A substitutional nitrogen impurity at the carbon site neighboring a missing silicon atom in 4H-SiC (4H polytype, charge -3, on the Si site with 4 C at 1.88 to 1.89 Å and the C site with 4 Si at 1.88 to 1.90 Å, atom: N with 3 Si at 1.76 Å, part of the defect) was studied in r2SCAN, where its net Bader charge on N in the ground state equals -2.28 e.